HF/SiO₂(0001) (α-quartz, 2.8 molecules nm⁻² adsorbed on the clean siloxane-bridged surface) (surface area of 1.44 nm² per cell) was studied in r2SCAN+rVV10 (remark: a rebuilt layer, which a real surface needn't reach), where its mean QTAIM (Bader) atomic charge in the starting surface, surface O subsequently bonded to 1 added H equals -1.68 e, its mean net atomic charge (Bader) after modification, surface O with 1 added H neighbors equals -1.49 e, its mean d(O–Si) of intact back bonds, pre-modification, surface O receiving 1 added H equals 1.623 angstrom and its mean O–Si back-bond length after modification, intact back bonds of surface O bonded to 1 added H equals 1.603 angstrom.